Q: What does PBEsol give for trigonal Li$_3$AgSc$_4$Se$_8$ [P$\bar{3}$m1]?
A: The hole effective mass m$_h$* harmonically averaged over directions is 0.279 m0, the isotropic shear modulus μ (Hill approximation) is 32.32 GPa, the VRH Young's modulus is 81.34 GPa, the second-order elastic constant C$_{11}$ is 112.2 GPa and the second-order elastic constant C$_{12}$ is 39.07 GPa.

Task: estimate the rev-vdW-DF2 result for triclinic PdO$_2$F$_2$ [P$\bar{1}$] (+2.4% equibiaxial strain in (100), other strain components zero) (remark: doubtful).
Answer: hole effective mass m$_h$* harmonically averaged over directions 3.315 m0

Q: What does r²SCAN give for tetragonal MgPbHg$_2$Te$_4$ [I$\bar{4}$2m]?
A: The hole effective mass m$_h$* harmonically averaged over directions is 0.558 m0, the second-order elastic constant C$_{11}$ is 41.49 GPa, the second-order elastic constant C$_{12}$ is 32.89 GPa, the second-order elastic constant C$_{13}$ is 30.99 GPa and the second-order elastic constant C$_{33}$ is 41.77 GPa.

Task: estimate the r2SCAN+rVV10 result for monoclinic C$_5$FeSe$_5$ [C2/c].
Answer: hole effective mass m$_h$* harmonically averaged over directions 1.173 m0